Simulation summary

* CoGa2O4 (Fd-3m), +2% uniaxial strain along [110]: revPBE net moment 0.00 μB per atom
* orthorhombic MgPb2Se2Te (Imm2), biaxially strained by +0.75% in the (010) plane: GGA-PBEsol volume 28.1 Å³ per atom